ferroelectric orthorhombic hafnia, Ta(Hf), charge 0, spin 1/2, about C1 symmetry, nucleus: Hf with 7 O at 2.04 to 2.23 Å, 3.5 Å from the atom with the most spin
functional: PBEsol on HSE06 geometries
remark: hardly checked against measurements for such a metal; the electron may be partly the host's own; the isotropic part lacks core polarization
¹⁷⁷Hf isotropic hyperfine parameter a_iso: 9.96 MHz
¹⁷⁷Hf dipolar HFC A_dip (A∥ = A_iso + 2A_dip): 0.30 MHz